monoclinic Zn₂MnTe₃ [#8], +1.6% uniaxial strain along [100] by GGA-PBE → net magnetic moment μ 0.0 Bohr magnetons per atom